DFT results

When Li14Cr2N8H in P-3 is calculated with DFT-r2SCAN, the net magnetic moment μ is 0.04 μB/atom. When Ce2MnO4 in Fd-3m is calculated with r²SCAN+U, the net magnetic moment μ is 0.00 μB/atom. We ran DFT-r2SCAN on Sc5Ge2Se2 in Cmce and found that its net magnetic moment μ is 0.26 μB/atom. We ran r²SCAN+U on szomolnokite (FeSO4·H2O) and found that its net magnetic moment μ is 0.00 μB/atom. When LuNpO4 in P4/mmm is calculated with r²SCAN+U, the net magnetic moment μ is 0.33 μB/atom. We ran r²SCAN+U on In3UI7 in P1 and found that its net magnetic moment μ is 0.18 μB/atom. When Ru2FeSi in P4/mmm is calculated with DFT-r2SCAN, the net magnetic moment μ is 0.00 μB/atom. We ran DFT-r2SCAN on K3PdIn2O6 in C2/m and found that its net magnetic moment μ is 0.00 μB/atom.